Simulation summary

## low-density non-crystalline InGaZnO4 (mass density 5.24 g/cm³), O atom (bonded to 2 In and 1 Ga; 3.24 Å from the defect) at an O vacancy holding one H (charge -1; as H on metal; the missing O was bonded to 1 Ga and 2 Zn; nearest metals Zn at 1.3 Å, Zn at 1.6 Å, Ga at 1.7 Å, In at 3.1 Å and Zn at 3.5 Å)
DFT (r2SCAN) results
remark: not checked against measurements; a learned potential made the glass; metals trap two of the electrons, and in HSE06 such forms are almost never as stable as charge +1; without the cell's charged background, about 0.2 eV higher per unit of positive charge; with the core hole its sign may differ
O 1s binding energy shift without final-state effects, relative to the O average in the defect-free film: -0.53 eV
initial-state O 1s core-level shift (CLS) from the same atom's binding energy in the pristine structure: -0.09 eV